Calculated properties

| Compound | Space group | Method | E_f [eV per atom] |
|---|---|---|---|
| ordered InSb0.75As0.25 | P3m1 | SevenNet-l3i5 (machine-learned potential) | -0.14 |
| NbWMo2S8 | Pmm2 | PBE+D3(BJ) | -1.03 |